{"compound": "CsLa(CN₂)₂", "space_group": "R-3m, no. 166", "method": "DFT (r2SCAN)", "ΔE_f [eV per atom]": -0.73}
{"compound": "Al₂TaO₄(PO₄)", "space_group": "P222₁, no. 17", "method": "r2SCAN+rVV10", "ΔE_f [eV per atom]": -2.93}
{"compound": "HfZnAl2", "space_group": "P4/mmm", "method": "DFT (r2SCAN)", "ΔE_f [eV per atom]": -0.42}
{"compound": "Tl₂BaTe₄", "space_group": "I422, no. 97", "method": "r2SCAN+rVV10", "ΔE_f [eV per atom]": -0.69}
{"compound": "Hf₂PdH₂", "space_group": "I4/mmm, no. 139", "method": "DFT (r2SCAN)", "ΔE_f [eV per atom]": -0.56}
{"compound": "KAgI₂", "space_group": "C2/c, no. 15", "method": "r2SCAN+rVV10", "ΔE_f [eV per atom]": -0.95}
{"compound": "ScP₂O₆F", "space_group": "I-42d, no. 122", "method": "DFT (r2SCAN)", "ΔE_f [eV per atom]": -2.90}
{"compound": "Ta₂NiH", "space_group": "C2/m, no. 12", "method": "DFT (r2SCAN)", "ΔE_f [eV per atom]": -0.26}